With HSE12s, we obtain for PtS2 (space group P6_3mc, no. 186) (constrained to the PbS2 lattice) a CBM effective mass of 0.41 m_0.

With MGGAC, we obtain for Cu2SnS2Te (space group Imm2, no. 44) a CBM effective mass of 0.14 m_0.

With HSE12s, we obtain for CO2 (space group Pbcn, no. 60) a CBM effective mass of 0.70 m_0.

Calculations on LiHg2InS4 (space group Pmn2_1, no. 31) with PBEsol yield a CBM effective mass of 0.15 m_0.

Calculations on CH7N7O4 (space group Pc, no. 7) (under 1 GPa) with LDA (remark: doubtful) yield a CBM effective mass of 5.24 m_0.

Calculations on SnGe5SeTe5 (space group Cm, no. 8) (uniaxially strained by +1.5% along [001]) with mBJ yield a CBM effective mass of 0.24 m_0.

With PBEsol, we obtain for CaGeSe2 (space group Fd-3m) a CBM effective mass of 0.26 m_0.

With HSE12s, we obtain for BeO2 (space group Pa-3, no. 205) a CBM effective mass of 1.33 m_0.